At the r2SCAN+rVV10 shifted to the HSE06 gap level, GeAsTe (Pnna) shows a calculated absorption onset energy minus bandgap of 0.18 eV, a lowest photon energy with direct absorption coefficient α$_{dir}$ ≥ 10 μm⁻¹ of 2.33 eV, an α at 589 nm (direct transitions only) of 7.7 per μm and a theoretical maximum power conversion efficiency of a 0.5 μm thick solar cell from direct absorption of 25.1 %.